Computed values

compound, symmetry, system, method, core-level binding energy referenced to the VBM [eV]
Ca3Cu2O5, Immm, Cu 2p3/2 core level, HSE06, 929.80